Calculated properties

## CaTi2SnO6 in Amm2, #38
HSE06 results
lattice thermal conductivity along the most conductive direction at room temperature from the Boltzmann transport equation with HSE06: 6.35 W/m-K

## MgInGaTe4 in I-4, #82, temperature: 300
HSE06 results
lattice thermal conductivity along the most conductive direction at room temperature from the Boltzmann transport equation with HSE06: 5.60 W/m-K
HSE06-BTE average κ_lat at room temperature with no isotope scattering: 4.88 W/m-K
fraction of the scattering of heat-carrying phonons arising from four-phonon (4ph) processes in an HSE06 Boltzmann transport calculation at room temperature: 10.0 %
phonon mean-free-path at a normalised accumulated thermal conductivity of 0.5 at room temperature (Peierls–Boltzmann equation, HSE06): 78.8 nm
lattice thermal conductivity along the a axis at room temperature from the Boltzmann transport equation with HSE06: 5.60 W/m-K
lattice contribution to the thermal conductivity along b at room temperature (Boltzmann transport, HSE06 hybrid functional): 5.60 W/m-K

## aluminum monosulfide in R3m, #160, temperature: 300
HSE06+D3 results
lattice thermal conductivity along the most conductive direction at room temperature from the Boltzmann transport equation with HSE06: 56.26 W/m-K
HSE06-BTE average κ_lat at room temperature with no isotope scattering: 39.66 W/m-K
fraction of the scattering of heat-carrying phonons arising from four-phonon (4ph) processes in an HSE06 Boltzmann transport calculation at room temperature: 10.5 %
phonon mean-free-path at a normalised accumulated thermal conductivity of 0.5 at room temperature (Peierls–Boltzmann equation, HSE06): 104.4 nm
lattice thermal conductivity along the a axis at room temperature from the Boltzmann transport equation with HSE06: 56.26 W/m-K
lattice contribution to the thermal conductivity along b at room temperature (Boltzmann transport, HSE06 hybrid functional): 56.26 W/m-K

## SrGaO(BO3) in Ccc2, #37
HSE06 results
lattice thermal conductivity along the most conductive direction at room temperature from the Boltzmann transport equation with HSE06: 2.28 W/m-K